First-principles data

Within r2SCAN on PBEsol geometries, Ir-site Bi impurity at the edge dislocation (b = 1/2⟨110⟩) in Ir in Fm-3m, cubic (b = 1/2⟨110⟩, line direction ⟨112⟩, slip plane (111), defect spacing of 9.4 Å along the line) (remark: this method missed its lab check in other metals) is found to have a dislocation binding energy Eb (Eb > 0 means attraction) of 2.90 eV.
S substituting for As at the Ga core of the full 60° dislocation in GaAs in F-43m, cubic (Burgers vector 1/2⟨110⟩, line along ⟨110⟩, glide plane (111), core structure: glide set, with a 5/7 ring and a single period, one defect per 16.0 Å of line) was studied in r²SCAN (remark: this method missed its lab check in Si; includes the potential of a charged line, which depends on the cell), where its defect–dislocation binding energy for q = +1, positive for attraction equals 0.38 eV.
Within HSE06 on r2SCAN geometries, substitutional Ti on the Si site at the Si-core 30° Shockley partial in the basal plane of SiC in P6_3mc, hexagonal (4H polytype, Burgers vector 1/3⟨1-100⟩, line along ⟨11-20⟩, glide plane (0001), core structure: glide set, with its core atoms paired along the line, one defect per 12.3 Å of line) (remark: the same calculation in r2SCAN missed its lab check in Si) is found to have a dislocation binding energy for a Fermi level 0.72 eV above the valence band maximum, positive if attractive of 0.76 eV and a dislocation binding energy for a Fermi level 2.96 eV above the valence band maximum, positive if attractive of 1.03 eV.
N_i at the undissociated 60° dislocation core in Si in Fd-3m, cubic (Burgers vector 1/2⟨110⟩, line along ⟨110⟩, glide plane (111), core structure: glide set, with a 5/7 ring and its core atoms paired along the line, one defect per 15.4 Å of line) was studied in HSE06 on r2SCAN geometries (remark: the same calculation in r2SCAN missed its lab check), where its dislocation binding energy for a Fermi level 0.23 eV above the valence band maximum, positive if attractive equals 1.78 eV and its dislocation binding energy for a Fermi level 0.73 eV above the valence band maximum, positive if attractive equals 1.90 eV.